First-principles data

NpCo₂ [No. 227] (biaxial ε∥ = +0.75%, (001) plane) was studied in DFT (r2SCAN), where its magnetic moment per atom equals 0.7 Bohr magnetons per atom.
Mn₂Co₃Sn [No. 164] (fixed Mn₂Co₃Ge cell) was studied in rMS-RPBEl, where its magnetic moment per atom equals 1.5 Bohr magnetons per atom.
Within MN15-L, CsIrF₆ [No. 166] (+1.5% axial strain along [0001] at fixed cross-section) is found to have a magnetic moment per atom of 0.2 Bohr magnetons per atom.
Within PBEsol+SOC, Rb₂UBr₆ [No. 225] is found to have a magnetic moment per atom of 0.2 Bohr magnetons per atom.